Simulation summary

Formula, Symmetry, System, Functional, Remark, Surface energy [J/m2]
(010)-oriented orthorhombic FeNiB surface, Ima2, 10.0 Å film, DFT (LDA), doubtful: it includes the strain energy of another functional's geometry, 3.51